Computed values

Within AM05, beta-Ti (remark: doubtful: the cell is unstable against strain in DFT) is found to have an elastic stiffness constant C11 of 103.0 GPa, an elastic stiffness constant C12 of 119.7 GPa and an elastic stiffness constant C44 of 43.37 GPa.
Within PBEsol, Ti2ZnNiO6 (#146) is found to have an E_f of -2.33 eV per atom.
W4Nb (#69) (uniaxially strained by -2% along [010]) was studied in PBEsol, where its N(E) within ~0.2 eV of EF equals 0.415 states/eV per atom, its energy difference ΔE with respect to the unstrained lattice equals 7.319 meV atom⁻¹ and its uniaxial stress σ (positive in tension) equals -7.173 GPa.
Within PET-MAD-S 1.6 (machine-learned potential), Ir4TiZr (#216) is found to have an E_f of -0.62 eV per atom.
ZnBe3O4 (#38) (uniaxially strained by +2.25% along [010]) was studied in PBEsol, where its calculated energy gap equals 3.37 eV.
SiGe (#44) (ε_biax = -0.5% in the (010) plane) was studied in PBEsol, where its atomic volume equals 21.1 A^3/atom.
ScTaO4 (Pc) (at 3 GPa) was studied in PBE0, where its calculated energy gap equals 5.38 eV.
GeSi2N4 (#9) (ε_biax = -2.25% in the (001) plane) was studied in PBEsol, where its atomic volume equals 9.8 A^3/atom.
Within PET-OMat-S (machine-learned potential), Al2Zr3Hf3N2 (#38) (ε_biax = +1.2% in the (100) plane) is found to have an energy difference ΔE with respect to the unstrained lattice of 3.818 meV atom⁻¹ and a mean in-plane stress (negative in compression) of 2.910 GPa.
Within PBEsol+U, CeSrO3 (#156) (-3% biaxial strain parallel to (0001), zero out-of-plane strain) is found to have an energy difference ΔE with respect to the unstrained lattice of 30.25 meV atom⁻¹ and a mean in-plane stress (negative in compression) of -11.53 GPa.
Within r2SCAN, CsGeI3 (R3m) is found to have a direction-averaged hole mass mh (harmonic mean) of 0.203 mₑ.
Within PBE, MnNbP2 (P-3m1) is found to have a density of 6.013 g/cc, a mean nearest-neighbour distance of 2.399 Å, a lattice constant a of 3.320 Å, a unit-cell parameter c of 6.071 Å and an avg. NN distance at the Nb site (6 neighbors) of 2.546 Å.
WC-type MoN (P-6m2) was studied in PBEsol, where its total DOS at the Fermi energy equals 0.542 states/eV per atom and its average Fermi velocity equals 6.370 10⁵ m/s.
Within r2SCAN, Mn2HgSi (Pmmm) (on the lattice of Mn2HgGe) is found to have a magnetic moment per atom of 1.70 μB per atom.
Ta3LuO9 (#11) was studied in r2SCAN, where its electron band mass equals 1.02 mₑ.
Within PBEsol, CrMg2B6 (#191) is found to have an E_f of -0.21 eV per atom.